Calculated properties

LAK ΔSCF on r²SCAN geometries gives a Ga atom (with a share of the trapped electrons; neighbours O at 1.93, 1.94 and 2.00 Å; nearest metal In at 2.63 Å; 1.86 Å from the defect) at an O vacancy (charge 0; the missing O was bonded to 1 In and 2 Ga; nearest metals Ga at 1.9 Å, In at 2.2 Å, Ga at 3.0 Å, In at 3.0 Å and Zn at 3.5 Å) in InGaZnO₄ in the amorphous phase (remark: not checked against measurements; a learned potential made the glass; includes a lasting rearrangement of the glass) an EB(Ga 2p) − ⟨EB(Ga 2p, defect-free film)⟩ of -0.17 eV.